Relaxed structures from a DFT study of Ga on Si's site near the interface of SiO2 on the polar faces of Al0.25Ga0.75N

They can include metastable forms and reference structures, such as a clean host or a free molecule. Learned potentials proposed many of the starting structures, and made any amorphous part.

A periodic cell (Al20Ga60H6N75O73Si32, charge -1), relaxed in r2SCAN:
266
Lattice="11.4786 0 0 -0.4415 11.4701 0 0.8757 -0.6175 24.9292" pbc="T T T"
N 8.496 7.162 0.477
N 2.29 8.828 0.454
N 4.625 11.051 0.582
N 9.402 4.144 0.681
N 6.238 4.885 0.743
N 3.291 5.707 0.723
N 0.157 6.433 0.71
N 5.421 7.923 0.684
N 1.033 3.386 0.847
N 10.752 9.556 0.847
N 7.788 10.315 0.839
N 1.881 0.41 0.869
N 10.375 1.122 0.924
N 7.225 1.894 0.863
N 4.133 2.688 0.947
Ga 8.03 5.397 1.25
Ga 10.291 7.703 1.231
Ga 4.093 9.291 1.215
Ga 6.793 0.073 1.345
Ga 3.747 0.839 1.306
Ga 11.152 4.688 1.341
Ga 1.916 7.021 1.273
Ga 7.223 8.505 1.3
Al 1.049 10.062 1.286
Ga 9.014 2.381 1.403
Ga 2.786 3.964 1.428
Al 5.018 6.166 1.375
Al 9.485 10.847 1.438
Al 0.593 1.648 1.457
Ga 5.91 3.161 1.497
N 8.039 5.446 3.238
N 10.278 7.718 3.209
N 4.11 9.223 3.216
N 1.106 9.981 3.199
N 6.78 0.084 3.295
N 3.732 0.851 3.279
N 0.631 1.641 3.318
N 8.979 2.401 3.345
N 11.173 4.685 3.284
N 5.011 6.215 3.274
N 1.976 7.011 3.255
N 7.164 8.48 3.25
N 9.449 10.792 3.308
N 5.915 3.202 3.407
N 2.812 3.994 3.358
Ga 1.955 0.326 3.878
Ga 10.33 1.121 3.932
Ga 4.128 2.649 3.945
Ga 1.035 3.432 3.949
Ga 9.395 4.206 3.925
Al 6.324 4.973 3.919
Al 3.267 5.746 3.908
Ga 0.167 6.479 3.874
Ga 8.52 7.22 3.893
Al 5.429 7.986 3.864
Al 2.387 8.76 3.882
Ga 10.787 9.499 3.864
Ga 7.666 10.27 3.916
Ga 4.578 11.018 3.917
Ga 7.215 1.869 3.967
N 1.949 0.341 5.819
N 6.333 4.975 5.812
N 3.242 5.759 5.806
N 0.195 6.453 5.842
N 8.533 7.247 5.844
N 5.423 8.029 5.774
N 2.415 8.742 5.804
N 10.787 9.513 5.808
N 10.329 1.114 5.861
N 7.2 1.838 5.899
N 4.124 2.649 5.881
N 1.003 3.445 5.875
N 9.45 4.214 5.869
N 7.631 10.311 5.87
N 4.608 11.009 5.878
Al 1.937 6.987 6.42
Al 6.772 0.088 6.487
Ga 3.71 0.84 6.484
Ga 0.628 1.622 6.476
Ga 8.99 2.396 6.461
Ga 5.908 3.188 6.491
Ga 2.792 3.961 6.455
Al 11.192 4.7 6.452
Ga 8.088 5.464 6.517
Ga 5.02 6.25 6.506
Ga 10.316 7.746 6.462
Ga 7.184 8.507 6.499
Al 4.151 9.258 6.456
Ga 1.068 10.033 6.463
Ga 9.443 10.781 6.45
N 11.197 4.676 8.332
N 1.943 6.968 8.312
N 6.769 0.111 8.378
N 3.689 0.888 8.432
N 0.668 1.579 8.413
N 8.99 2.384 8.376
N 5.879 3.231 8.44
N 2.826 3.925 8.383
N 10.296 7.776 8.404
N 4.194 9.239 8.365
N 1.085 10.098 8.421
N 9.457 10.77 8.379
N 8.046 5.445 8.463
N 5.073 6.252 8.496
N 7.147 8.483 8.457
Al 4.13 2.678 8.945
Ga 2.399 8.762 8.934
Ga 10.327 1.101 8.983
Ga 7.219 1.909 9.034
Ga 1.046 3.397 9.03
Ga 9.431 4.168 9.016
Ga 3.282 5.694 9.033
Ga 0.14 6.471 8.95
Ga 7.675 10.29 9.001
Al 1.977 0.371 9.064
Al 6.33 4.954 9.139
Ga 8.533 7.243 9.098
Ga 10.797 9.544 9.09
Ga 4.573 11.046 9.052
Al 5.434 8.017 9.16
N 4.101 2.736 10.773
N 10.325 1.121 10.881
N 9.45 4.107 10.921
N 0.178 6.495 10.871
N 2.392 8.69 10.857
N 7.713 10.3 10.902
N 2.013 0.398 10.999
N 7.268 1.918 10.981
N 1.011 3.324 10.964
N 3.217 5.731 11.007
N 8.559 7.24 11.029
N 4.547 11.031 11.037
N 6.327 4.938 11.098
N 5.359 8.089 11.149
N 10.847 9.583 11.076
Al 1.897 6.967 11.219
Ga 11.215 4.677 11.518
Ga 6.815 0.109 11.551
Ga 3.826 1.02 11.556
Al 0.581 1.557 11.55
Al 9.039 2.371 11.553
Ga 5.83 3.083 11.593
Ga 2.766 3.902 11.644
Ga 1.197 10.057 11.619
Ga 9.448 10.832 11.566
Ga 8.176 5.412 11.654
Ga 10.346 7.75 11.744
Ga 7.243 8.547 11.667
Al 3.957 9.354 11.705
Ga 4.983 6.226 11.803
O 5.055 1.946 13.012
O 2.526 9.785 13.088
O 11.777 1.054 13.191
O 9.329 2.149 13.242
H 2.804 3.809 13.16
O 7.031 -0.091 13.304
O 11.402 5.114 13.263
H 10.57 7.84 13.255
O 8.709 5.249 13.365
O 7.674 8.897 13.398
O 4.931 6.048 13.623
O 9.197 11.042 13.624
Si 10.337 1.106 13.933
Si 7.611 10.378 14.037
Si 10.093 5.221 14.186
O 3.082 7.632 14.499
Si 5.183 2.278 14.641
Si 2.983 9.249 14.627
O 4.449 9.852 14.631
O 6.321 3.495 14.666
Si 4.031 6.368 14.925
O 3.675 2.733 15.069
O 10.138 3.989 15.223
O 2.921 5.218 15.24
O 10.106 6.535 15.167
O 10.602 1.435 15.49
O 5.636 1.131 15.61
O 7.205 10.421 15.567
O 1.11 3.212 15.724
Si 2.65 3.726 15.809
O 7.714 5.634 15.832
O 1.95 9.547 15.843
Ga 5.434 10.83 15.833
Si 11.021 2.928 16.028
Si 7.061 4.121 15.977
O 4.927 6.64 16.299
Si 8.937 6.665 16.261
O 8.669 8.258 16.518
O 10.973 9.607 16.62
O 8.064 3.058 16.674
O 5.856 4.327 17.05
Si 1.016 9.366 17.165
Si 9.517 9.393 17.319
O 2.964 3.753 17.375
O 4.603 10.345 17.368
O 10.526 3.024 17.581
Si 5.517 5.808 17.602
O 8.738 10.784 17.612
O 9.423 6.136 17.717
O 1.117 7.9 17.913
Si 8.95 2.963 18.035
O 1.418 10.502 18.272
O 6.859 6.31 18.43
Si 3.118 4.573 18.734
O 4.348 5.634 18.699
O 8.705 1.59 18.832
O 9.897 8.907 18.83
Si 4.856 10.881 18.84
Si 8.429 0.006 18.887
Si 8.355 5.777 18.882
O 6.867 -0.255 18.983
O 8.467 4.161 19.038
O 1.803 5.488 18.996
O 4.511 0.822 19.151
Si 1.368 7.024 19.28
Si 1.667 -0.404 19.79
O 3.415 3.389 19.784
O 4.439 9.674 19.878
O 2.112 1.139 19.992
Si 3.606 1.808 20.068
O 2.57 7.749 20.081
O 8.843 6.494 20.248
O 11.527 6.868 20.238
Si 9.921 9.848 20.161
O 8.618 10.789 20.227
O 11.163 10.875 20.21
Si 3.238 9.061 20.752
O 2.098 10.209 20.848
Si 10.133 7.12 21.009
O 9.986 8.711 21.297
O 4.341 1.888 21.51
O 5.812 -0.262 22.076
O 3.627 8.64 22.284
O 10.069 6.443 22.521
Si 5.256 1.146 22.585
O 5.339 4.16 23.241
O 6.156 8.624 23.154
O 11.472 4.276 23.28
O 2.748 4.702 23.344
O 1.518 7.314 23.267
O 6.451 1.922 23.375
O 10.208 1.904 23.377
O 8.777 4.085 23.38
O 7.396 6.239 23.395
O 1.558 0.88 23.5
O 4.687 6.59 23.541
Ga 6.025 10.363 23.515
O 8.212 -0.572 23.566
O 8.737 8.317 23.573
Si 2.671 8.373 23.574
O 10.348 10.336 23.61
O 4.142 0.624 23.731
Ga 7.016 3.703 23.724
Ga 1.183 5.566 23.682
Si 8.955 6.73 23.661
O 1.977 9.856 23.695
Si 10.208 3.449 23.793
Si 6.151 7.225 23.836
Ga 11.29 0.579 23.871
Si 4.202 5.063 23.85
Si 2.721 -0.063 24.037
Si 8.874 9.846 23.994
H 8.061 1.249 24.766
H 1.937 2.756 24.751
H 11.574 9.032 24.755
H 5.102 2.114 24.863

A periodic cell (Al20Ga60H6N75O73Si32, charge -1), relaxed in HSE06:
266
Lattice="11.4786 0 0 -0.4415 11.4701 0 0.8757 -0.6175 24.9292" pbc="T T T"
N 8.511 7.171 0.481
N 2.311 8.832 0.467
N 4.64 11.059 0.603
N 9.418 4.153 0.694
N 3.306 5.709 0.739
N 0.176 6.438 0.728
N 5.434 7.928 0.704
N 6.25 4.888 0.756
N 1.903 0.414 0.882
N 10.389 1.13 0.94
N 7.239 1.901 0.88
N 1.049 3.39 0.867
N 10.772 9.562 0.859
N 7.803 10.32 0.859
N 4.146 2.688 0.962
Ga 10.309 7.71 1.245
Ga 4.108 9.298 1.235
Ga 3.764 0.843 1.336
Ga 8.042 5.404 1.256
Ga 1.935 7.028 1.29
Ga 7.237 8.507 1.312
Al 1.069 10.065 1.3
Ga 6.809 0.081 1.365
Ga 9.028 2.39 1.418
Ga 2.802 3.967 1.448
Ga 11.169 4.693 1.36
Al 5.032 6.169 1.391
Al 0.61 1.651 1.473
Ga 5.921 3.166 1.512
Al 9.505 10.852 1.453
N 8.051 5.45 3.243
N 10.292 7.722 3.22
N 4.123 9.23 3.228
N 1.121 9.985 3.21
N 6.79 0.09 3.309
N 3.744 0.856 3.3
N 0.646 1.645 3.332
N 11.188 4.692 3.298
N 5.021 6.22 3.287
N 1.99 7.017 3.266
N 7.176 8.484 3.258
N 9.465 10.796 3.32
N 8.992 2.407 3.356
N 5.924 3.207 3.419
N 2.825 4 3.376
Ga 1.967 0.327 3.897
Ga 10.344 1.127 3.94
Ga 9.409 4.212 3.936
Al 6.335 4.978 3.928
Al 3.277 5.755 3.927
Ga 0.185 6.484 3.891
Ga 8.531 7.223 3.9
Al 5.439 7.991 3.876
Al 2.402 8.763 3.899
Ga 10.804 9.502 3.878
Ga 7.677 10.275 3.92
Ga 4.59 11.021 3.936
Ga 7.228 1.876 3.977
Ga 4.138 2.656 3.966
Ga 1.047 3.437 3.965
N 1.955 0.338 5.834
N 6.339 4.977 5.816
N 3.248 5.769 5.823
N 8.543 7.249 5.844
N 5.43 8.033 5.781
N 2.425 8.749 5.814
N 10.801 9.516 5.818
N 10.341 1.12 5.867
N 7.211 1.847 5.904
N 4.129 2.653 5.897
N 1.013 3.447 5.889
N 9.464 4.22 5.876
N 0.215 6.459 5.855
N 7.642 10.316 5.867
N 4.614 11.013 5.891
Ga 9.452 10.786 6.448
Al 6.783 0.093 6.485
Ga 3.711 0.842 6.502
Ga 0.639 1.622 6.491
Ga 9.002 2.401 6.465
Ga 5.913 3.192 6.498
Ga 2.799 3.972 6.47
Al 11.207 4.708 6.467
Ga 8.094 5.465 6.515
Ga 5.027 6.255 6.514
Al 1.952 7.005 6.451
Ga 10.328 7.744 6.464
Ga 7.193 8.514 6.493
Al 4.157 9.259 6.473
Ga 1.084 10.03 6.492
N 11.21 4.689 8.345
N 1.961 7.006 8.349
N 6.779 0.12 8.367
N 3.681 0.887 8.445
N 0.676 1.578 8.427
N 8.999 2.391 8.378
N 5.88 3.231 8.444
N 2.83 3.941 8.395
N 10.304 7.764 8.394
N 7.159 8.489 8.442
N 4.2 9.241 8.377
N 1.095 10.088 8.448
N 9.457 10.777 8.37
N 8.046 5.437 8.456
N 5.077 6.253 8.495
Al 4.125 2.682 8.942
Ga 10.333 1.104 8.979
Ga 7.225 1.912 9.026
Ga 1.054 3.399 9.037
Ga 9.44 4.175 9.013
Ga 0.164 6.487 8.971
Ga 2.426 8.791 9.039
Ga 7.675 10.295 8.988
Ga 4.586 11.05 9.043
Al 1.971 0.357 9.098
Al 6.33 4.958 9.14
Ga 3.282 5.715 9.055
Ga 8.537 7.236 9.074
Ga 10.788 9.536 9.073
Al 5.45 8.017 9.152
N 4.088 2.727 10.768
N 10.321 1.125 10.877
N 9.46 4.115 10.917
N 0.208 6.521 10.891
N 7.699 10.308 10.893
N 1.99 0.368 11.043
N 7.269 1.924 10.972
N 1.012 3.328 10.969
N 3.212 5.754 11.021
N 8.554 7.216 10.99
N 2.449 8.753 10.995
N 10.787 9.563 11.017
N 4.576 11.052 10.998
N 6.317 4.935 11.102
N 5.41 8.073 11.11
Al 1.916 7.018 11.304
Ga 6.812 0.123 11.538
Ga 3.809 0.991 11.51
Al 9.037 2.38 11.535
Ga 11.227 4.696 11.511
Ga 9.439 10.828 11.518
Al 0.573 1.562 11.558
Ga 5.821 3.082 11.563
Ga 2.767 3.911 11.634
Ga 8.173 5.409 11.641
Ga 7.264 8.527 11.615
Ga 10.326 7.75 11.726
Ga 1.08 10.016 11.712
Ga 4.98 6.243 11.797
Al 4.106 9.367 11.783
O 5.049 1.97 12.999
O 11.718 1.094 13.196
O 9.252 2.128 13.231
H 2.825 3.808 13.155
H 10.386 7.774 13.247
O 6.936 -0.178 13.303
O 11.387 5.101 13.263
O 8.691 5.232 13.358
O 7.649 8.856 13.366
O 1.141 9.385 13.429
O 3.711 9.708 13.498
O 4.855 6.139 13.627
O 9.132 11.039 13.605
Si 10.278 1.104 13.915
Si 7.585 10.333 13.974
Si 10.076 5.213 14.171
Si 2.435 9.087 14.341
O 2.84 7.52 14.51
Si 5.143 2.317 14.6
O 6.26 3.537 14.658
Si 3.916 6.369 14.915
O 3.634 2.671 15.089
O 10.12 3.978 15.208
O 2.901 5.142 15.237
O 10.091 6.513 15.168
O 10.524 1.421 15.48
O 7.163 10.316 15.523
O 5.634 1.161 15.56
O 1.071 3.151 15.743
Si 2.605 3.672 15.819
O 7.666 5.678 15.809
O 2.07 9.525 15.887
Si 10.972 2.903 16.016
Si 7.011 4.173 15.954
Ga 5.603 10.995 15.994
Si 8.916 6.676 16.239
O 4.819 6.666 16.292
O 8.7 8.278 16.486
O 8.005 3.098 16.644
O 11.024 9.605 16.611
O 5.807 4.367 17.021
Si 1.069 9.351 17.15
Si 9.562 9.4 17.284
O 4.573 10.355 17.289
O 2.911 3.723 17.386
O 10.461 3.013 17.566
Si 5.447 5.838 17.579
O 8.757 10.792 17.55
O 9.358 6.14 17.703
O 1.126 7.888 17.915
Si 8.885 2.981 18.005
O 1.446 10.484 18.272
O 6.795 6.331 18.411
Si 3.082 4.552 18.735
O 4.296 5.627 18.686
O 6.866 -0.338 18.842
Si 8.427 -0.003 18.822
O 8.609 1.591 18.767
O 9.895 8.927 18.802
Si 4.832 10.847 18.802
Si 8.288 5.789 18.863
O 8.4 4.17 19.016
O 1.767 5.462 19.018
O 4.533 0.801 19.122
Si 1.345 7.006 19.279
Si 1.673 -0.426 19.781
O 3.42 3.365 19.772
O 4.405 9.643 19.82
O 2.141 1.109 19.986
Si 3.625 1.788 20.053
O 2.551 7.718 20.086
Si 9.911 9.858 20.132
O 8.8 6.501 20.222
O 11.489 6.879 20.218
O 8.614 10.813 20.168
O 11.164 10.87 20.192
Si 3.223 9.03 20.742
O 2.091 10.18 20.839
Si 10.09 7.126 20.985
O 9.936 8.72 21.264
O 4.382 1.868 21.477
O 5.833 -0.263 22.097
O 3.633 8.625 22.267
O 10.033 6.458 22.495
Si 5.274 1.147 22.587
O 5.36 4.186 23.248
O 6.152 8.632 23.186
O 11.468 4.317 23.294
O 1.546 7.318 23.291
O 6.455 1.937 23.372
O 10.247 1.925 23.386
O 8.788 4.088 23.4
O 2.769 4.703 23.365
O 7.4 6.253 23.413
O 1.574 0.874 23.527
Ga 6.042 10.371 23.544
O 8.228 -0.568 23.591
O 4.69 6.603 23.569
O 8.743 8.33 23.588
Si 2.704 8.372 23.585
O 10.358 10.344 23.634
O 4.153 0.643 23.727
Ga 7.026 3.71 23.737
Ga 1.21 5.572 23.705
Si 8.957 6.743 23.668
O 2.028 9.862 23.702
Si 10.224 3.466 23.809
Ga 11.306 0.587 23.892
Si 4.219 5.071 23.87
Si 6.157 7.232 23.862
Si 8.889 9.853 24.02
Si 2.745 -0.058 24.054
H 8.076 1.252 24.786
H 1.956 2.753 24.773
H 11.595 9.044 24.769
H 5.107 2.105 24.878
